r²SCAN+rVV10 gives GaBN2 (Aem2, No. 39) a volume of 10.6 Å³ per atom.